Formula	Space group	Theory	Remark	Result
BaZnBiBr	R-3m	PBEsol	-	second-order elastic constant C11 51.87 GPa; second-order elastic constant C12 22.94 GPa; second-order elastic constant C13 18.29 GPa; second-order elastic constant C33 15.63 GPa; second-order elastic constant C44 0.31 GPa
YCu3As2	P-3m1	PET-OMAD-S (machine-learned potential)	-	second-order elastic constant C11 189.6 GPa; second-order elastic constant C12 84.66 GPa; second-order elastic constant C13 58.60 GPa; second-order elastic constant C33 147.1 GPa; second-order elastic constant C44 6.64 GPa
La2InGa	P4/mmm	PET-MAD-S 1.6 (machine-learned potential)	-	second-order elastic constant C11 45.07 GPa; second-order elastic constant C12 56.70 GPa; second-order elastic constant C13 45.14 GPa; second-order elastic constant C33 41.92 GPa; second-order elastic constant C44 24.21 GPa
Mg2HgSn	Fm-3m	BLYP	-	second-order elastic constant C11 54.24 GPa; second-order elastic constant C12 12.24 GPa; second-order elastic constant C44 -5.13 GPa
MnTl12	Im-3	SevenNet-l3i5 (machine-learned potential)	-	second-order elastic constant C11 17.53 GPa; second-order elastic constant C12 16.96 GPa; second-order elastic constant C44 -0.24 GPa
Ta2CuAl5	P4/mmm	EAM (force field)	-	second-order elastic constant C11 151.7 GPa; second-order elastic constant C12 166.6 GPa; second-order elastic constant C13 96.01 GPa; second-order elastic constant C33 123.7 GPa; second-order elastic constant C44 37.91 GPa
ScSbO4	I41/a	MACE-MPA-0 (machine-learned potential)	doubtful: the cell is unstable against strain in DFT	second-order elastic constant C11 243.1 GPa; second-order elastic constant C12 199.5 GPa; second-order elastic constant C13 71.11 GPa; second-order elastic constant C33 215.0 GPa; second-order elastic constant C44 -7.51 GPa
ScHf3Nb2	P-62m	PBEsol	doubtful: the cell is unstable against strain in DFT	second-order elastic constant C11 14.95 GPa; second-order elastic constant C12 235.3 GPa; second-order elastic constant C13 93.10 GPa; second-order elastic constant C33 193.3 GPa; second-order elastic constant C44 19.75 GPa